Computed values

pyrochlore Gd<sub>2</sub>Sn<sub>2</sub>O<sub>7</sub> | DFT (r2SCAN) | Gd spin moment magnitude (with SOC): 6.82 μ_B